First-principles data

PET-OMat-S (machine-learned potential) predicts that a rock-salt lutetium monoselenide(110) slab (Fm-3m, no. 225) (5.9 Å thick film) has a surface energy per unit area of 0.6 J m-2.
GGA-PBEsol predicts that a Ga5P4Sb(100) slab (I-4m2, no. 119) (3.9 Å thick film) has a surface energy per unit area of 0.6 J m-2.
GGA-PBEsol predicts that an alpha-lithium nitride(10-10) slab (12.5 Å thick film) has a surface energy per unit area of 0.6 J m-2.
r²SCAN gives a L10 PdNi(110) slab (P4/mmm, no. 123) (3.8 Å thick film) (remark: doubtful: it includes the strain energy of another functional's geometry) a surface energy per unit area of 1.9 J m-2.